We ran DFT-r2SCAN on the hafnium zirconium vanadium nitride Hf2ZrVN4 (Pmmm) and found that its energy of formation is -1.75 eV/atom.
We ran DFT-r2SCAN on VNi8 (I4/mmm) and found that its energy of formation is -0.09 eV/atom.